With LDA on r²SCAN+rVV10 geometries, we obtain for a freestanding (011)-oriented ZrO$_2$ thin film 6 cation layers thick, cut from the ferroelectric orthorhombic Pca2_1 phase (polar along c, each face carrying 3 H$_2$O per 38 Å² cell, with 1 H⁺ fewer on the positive face and 1 more on the negative face) (remark: not checked against measurements) a surface formation energy (mean of both faces, relative to the crystal and free H2O at 0 K) of -0.44 J m-2, an energy above the monoclinic bulk (space group P21/c), with H$_2$O referenced to the free molecule at 0 K of -134.8 meV per cation and an E$_{rel}$ of the parent crystal (reference: bulk monoclinic P21/c) of 40.1 meV per cation.
Calculations on an unsupported 16-cation-layer HfO$_2$ ($\bar{1}$01) slab cleaved from the monoclinic P21/c phase (adsorbate-free) with LDA on r²SCAN+rVV10 geometries (remark: not checked against measurements) yield a surface formation energy (mean of both faces) of 1.71 J m-2, an energy with respect to the bulk monoclinic (P21/c) phase of 231.5 meV per cation and an absolute vacuum-level difference between the two surfaces of 0.00 eV.
With PBEsol on r²SCAN+rVV10 geometries, we obtain for an unsupported 5-cation-layer Hf$_{0.5}$Zr$_{0.5}$O$_2$ (111) slab cleaved from the monoclinic P21/c phase (Hf planes alternating with Zr planes, each surface with 1 excess O bound as peroxo species per 49 Å² cell) (remark: not checked against measurements) a surface formation energy (mean of both faces, relative to the crystal and free O2 at 0 K) of 1.40 J m-2, an energy above the monoclinic bulk (space group P21/c), with O$_2$ referenced to the free molecule at 0 K of 427.1 meV per cation, a peroxide formation energy per added O, referenced to the clean slab and O$_2$ (negative = exothermic) of 0.175 eV and an absolute vacuum-level difference between the two surfaces of 0.08 eV.